First-principles data

compound & system & theory & remark & result \\
\hline
Mg at an Zr site in a-Ni₅₀Zr₅₀ & avg. over sites & r2SCAN meta-GGA & not checked against measurements; a learned potential made the glass; only 2 sites gave a value & substitutional defect formation energy (bulk Mg and bulk Zr reservoirs) 0.36 eV \\
Zr substituting for one Si atom at a depth of 4.9 Å in Ni/Si-terminated NiSi(111) & axis convention b < a < c & rev-vdW-DF2 & this method missed its lab check on pure metals & substitution energy of Zr for Si relative to bulk Zr and bulk Si 0.63 eV \\
scandium incorporated at one lattice site of the aluminum plane that terminates the (001) surface of theta-phase CuAl₂ & - & RPBE on rescaled rev-vdW-DF2 geometries & the same calculation in rev-vdW-DF2 missed its lab check on pure metals; run without spin, though it may be magnetic & substitution energy of Sc for Al relative to bulk Sc and bulk Al -0.67 eV; energy of the impurity at this site relative to the same kind of site 4.7 Å deep (negative means more stable here) 0.06 eV \\
Zn substituted for one Ti atom 2.2 Å below the TiN(100) surface & - & r2SCAN+rVV10 on rescaled rev-vdW-DF2 geometries & the same calculation in rev-vdW-DF2 missed its lab check on pure metals & substitution energy of Zn for Ti relative to bulk Zn and bulk Ti 3.90 eV; energy of the impurity at this site relative to the same kind of site 4.2 Å deep (negative means more stable here) -0.09 eV \\